Simulation summary

- monoclinic tungsten trioxide in P2_1/c, F-on-O substitution, on the 4e site with 2 W neighbours at a mean 1.91 Å: DD-RSH-CAM distance from the F atom to its nearest neighbour, W (charge +1) 2.02 Å, displacement of the F atom from the lattice site (charge +1) 0.05 Å, distance from the F atom to its nearest neighbour, W (charge 0) 2.02 Å, displacement of the F atom from the lattice site (charge 0) 0.07 Å